Simulation summary

DFT-r2SCAN run on amorphous InGaZnO4 with a low mass density of 4.75 g cm⁻³, 24 In atoms, defect-free, quenched sample 8 (remark: not checked against measurements; a learned potential made the glass) finished: mean initial-state ΔEB(In 1s) for the 5 sites with In–O coordination number 4 (zero at the mean of all In sites) = 0.22 eV, mean initial-state ΔEB(In 1s) for the 14 sites with In–O coordination number 5 (zero at the mean of all In sites) = -0.03 eV, mean initial-state ΔEB(In 1s) for the 5 sites with In–O coordination number 6 (zero at the mean of all In sites) = -0.13 eV